Calculated properties

| crystal | symmetry | case | theory | remark | result | measured |
|---|---|---|---|---|---|---|
| rutile SnO2 | P4_2/mnm, No. 136 | (001) in-plane biaxial strain of -0.75% | LDA (VWN) | - | harmonic mean of the directional hole effective masses 1.368 m_e | - |
| SnCN2 | R-3m, No. 166 | - | DFT (PBE) | - | harmonic mean of the directional hole effective masses 0.363 m_e | - |
| CaC2 | I4/mmm, No. 139 | P = 10 GPa | SCAN | doubtful | harmonic mean of the directional hole effective masses 2.023 m_e | - |
| GaAl2P2As | I-4m2, No. 119 | - | DFT (PBE) | - | harmonic mean of the directional hole effective masses 0.253 m_e; modulus of rigidity (Hill average) 44.87 GPa; Young's modulus E in the Hill approximation 112.5 GPa; elastic stiffness constant C11 144.5 GPa; elastic stiffness constant C12 28.72 GPa | - |
| BAlPSb | P3m1, No. 156 | - | DFT (PBEsol) | - | harmonic mean of the directional hole effective masses 0.275 m_e; modulus of rigidity (Hill average) 58.02 GPa; Young's modulus E in the Hill approximation 143.6 GPa; elastic stiffness constant C11 180.9 GPa; elastic stiffness constant C12 49.57 GPa | - |
| MgZnO2 | P3m1, No. 156 | [0001] axis strained by +4.5%, remaining dimensions unchanged | DFT (r2SCAN) | doubtful | harmonic mean of the directional hole effective masses 0.862 m_e | - |
| wurtzite SiGe | P63mc | - | GLLB-SC | - | harmonic mean of the directional hole effective masses 0.190 m_e | - |
| sulvanite Cu3NbSe4 | - | - | DFT (r2SCAN) | - | harmonic mean of the directional hole effective masses 0.646 m_e | - |
| BeZnS2 | P3m1, No. 156 | uniaxial strain ε = +1% along [0001] | DFT (r2SCAN) | - | harmonic mean of the directional hole effective masses 0.567 m_e | - |
| cubic BAs | F-43m | at 12 GPa | DFT (PBEsol) | - | harmonic mean of the directional hole effective masses 0.232 m_e | - |
| calcite CaCO3 | R-3c, No. 167 | - | DFT (PBEsol) | - | harmonic mean of the directional hole effective masses 2.456 m_e | - |
| ScAlN2 | R-3m, No. 166 | (0001) plane strained biaxially by +1.6%, remaining dimensions unchanged | GLLB-SC | - | harmonic mean of the directional hole effective masses 0.530 m_e | - |
| B2AsSb | R3m | at 4 GPa | DFT (PBE) | - | harmonic mean of the directional hole effective masses 0.233 m_e | - |
| wurtzite MgSe | P63mc | +2% biaxial strain in the (0001) plane | DFT (PBE) | - | harmonic mean of the directional hole effective masses 0.476 m_e; E_strained − E_unstrained 5.156 meV atom⁻¹; mean biaxial stress (tension positive) 1.342 GPa | - |
| antifluorite Rb2S | - | (001) in-plane biaxial strain of +0.8% | PBE+D3(BJ) | doubtful | harmonic mean of the directional hole effective masses 3.103 m_e | - |
| GaAl3N4 | I-42m, No. 121 | (100) in-plane biaxial strain of -4.5% | DFT (PBEsol) | doubtful | harmonic mean of the directional hole effective masses 0.637 m_e | - |
| Al4Sb3As | P-43m, No. 215 | - | DFT (PBEsol) | - | harmonic mean of the directional hole effective masses 0.174 m_e; modulus of rigidity (Hill average) 30.91 GPa; Young's modulus E in the Hill approximation 78.67 GPa; highest Γ-point phonon frequency of the simulation cell 348.8 cm^-1; AlAs–AlSb mixing energy (F-43m endmembers as reference) 23.06 meV atom⁻¹; Poisson's ratio (Voigt–Reuss–Hill average) 0.273 | - |
| C | Fd-3m | -0.8% uniaxial strain along [001] | DFT (PBEsol) | - | harmonic mean of the directional hole effective masses 0.335 m_e; E_strained − E_unstrained 1.222 meV atom⁻¹; uniaxial stress (+ tensile, − compressive) -8.325 GPa | unstrained C (diamond, Fd-3m): hole mass = 1.1 m_e (300 K) |
| ScAl2N3 | P3m1, No. 156 | - | DFT (PBEsol) | - | harmonic mean of the directional hole effective masses 1.756 m_e; modulus of rigidity (Hill average) 60.71 GPa; Young's modulus E in the Hill approximation 163.4 GPa; elastic stiffness constant C11 307.9 GPa; elastic stiffness constant C12 116.1 GPa | - |
| cubic BP | - | - | DFT (r2SCAN) | - | harmonic mean of the directional hole effective masses 0.267 m_e | - |
| wurtzite ZnO | - | (0001) in-plane biaxial strain of +2.4% | WC | - | harmonic mean of the directional hole effective masses 0.389 m_e; E_strained − E_unstrained 7.994 meV atom⁻¹; mean biaxial stress (tension positive) 4.684 GPa | unstrained ZnO (wurtzite, P63mc): hole mass = 0.59 m_e |
| SrCaMg4Sb4 | C2/m, No. 12 | - | DFT (LDA) | - | harmonic mean of the directional hole effective masses 0.215 m_e; CaMg2Sb2–SrMg2Sb2 mixing energy (P-3m1 endmembers as reference) 4.273 meV atom⁻¹ | - |
| rhombohedral NaN3 | - | - | WC | - | harmonic mean of the directional hole effective masses 2.277 m_e | - |
| NaSbF6 | Fm-3m, No. 225 | P = 6 GPa | DFT (r2SCAN) | doubtful | harmonic mean of the directional hole effective masses 3.625 m_e | - |